Calculated properties

Calculations on the P$_\text{Si}$–N$_\text{O}$ pair in zircon-type hafnium silicate (charge -1, spin 1/2, about C1 symmetry, nucleus: P with 3 O at 1.55 to 1.58 Å and 1 N at 1.56 Å, part of the defect, 3.65 Å from the atom with the most spin) with HSE06 (remark: this charge is never the stable one; the isotropic part lacks core polarization) yield an isotropic hfcc a(³¹P) of 3.38 MHz and an axial hyperfine parameter b of phosphorus-31 (with A∥ = a + 2b) of 3.34 MHz. Calculations on FE KNbO$_{3}$ (tetragonal, P4mm, (001) orientation) between the Ni-terminated faces of two NiAl(001) electrodes shorted together (16 cation planes thick, ending in NbO2 below and KO above, CsCl-type NiAl strained to fit the film, abrupt single-domain model, polarized toward the top interface, reached by spontaneous reversal from the opposite polarity, at the interface that the polarization points toward) with r²SCAN+rVV10 (remark: not checked against measurements) yield a distance between the film's outermost cation plane and the first electrode plane of 2.36 Å, a buckling Δz of the first electrode plane of 0.34 Å, a total Bader charge in the interface-side half of the electrode slab of 0.64 e/nm², an average Bader charge of the film's outermost O atoms of -1.16 e and a maximum height of the film's O atoms above its outermost cation plane of 0.17 Å. Calculations on interstitial Rh in amorphous TeO$_{2}$ (charge state +1, averaged over cells) with r2SCAN (remark: a learned potential made the glass) yield a Bader charge of Rh at the start of migration of 0.78 e, an initial-state total magnetic moment for migration of 0.0 μB, a nearest-neighbour distance of Rh in the initial state of migration of 2.00 Å and a lattice strain energy of the amorphous network before the migration jump of 3.50 eV. Calculations on the Cd$_\text{Ga}$–Ca$_\text{Ga}$ pair in gallium nitride (charge -1, spin 1/2, about Cs symmetry, nucleus: Cd with 4 N at 2.15 to 2.18 Å, part of the defect, 2.18 Å from the atom with the most spin) with r²SCAN on HSE06 geometries yield a Voronoi atomic spin population ρ of 0.022 electrons. With transition-state theory with Eckart tunneling on r²SCAN-D4//ωB97X-D3(BJ), we obtain for ReF$_{6}$ + TiCl$_{4}$ → ReClF$_{5}$ + TiCl$_{3}$F (gas-phase ligand exchange) (remark: not checked against measurements; strong spin-orbit coupling is left out) a log10 of the high-pressure-limit rate constant (cm³ molecule⁻¹ s⁻¹) at 100 °C of -22.5, a log10 of the high-pressure-limit rate constant (cm³ molecule⁻¹ s⁻¹) at 200 °C of -20.9, a log10 of the high-pressure-limit rate constant (cm³ molecule⁻¹ s⁻¹) at 300 °C of -19.9 and a log10 of the high-pressure-limit rate constant (cm³ molecule⁻¹ s⁻¹) at 400 °C of -19.2. Calculations on a Zn atom (bonded to 4 O; 2.98 Å from the defect) at an O vacancy (charge 0; the missing O was bonded to 1 Ga and 3 Zn; nearest metals Ga at 1.6 Å, Zn at 1.7 Å, Zn at 1.8 Å, Zn at 2.7 Å and Zn at 3.0 Å) in amorphous In-Ga-Zn oxide (In:Ga:Zn = 1:3:6) with LAK on r²SCAN geometries (remark: such values missed their lab check; a learned potential made the glass) yield a zinc-67 quadrupolar coupling C_Q of -16.9 MHz. Calculations on the Y$_\text{Zr}$–Nb$_\text{Zr}$ pair in monoclinic zirconia (charge +1, spin 1/2, about C1 symmetry, nucleus: Zr with 7 O at 2.03 to 2.34 Å, 2.17 Å from the atom with the most spin) with r²SCAN on HSE06 geometries (remark: the isotropic part lacks core polarization; in a test radical the isotropic part was over 25% off the all-electron value) yield a b(⁹¹Zr) (axial hf coupling, A∥ = a + 2b) of 0.53 MHz. Calculations on COOH* dissociation to CO$_{2}$* + H* at the (100) surface of rhodium with rev-vdW-DF2 (remark: this method missed its lab check) yield an activation energy (E$_{a}$) relative to the adsorbed reactant state of 1.04 eV.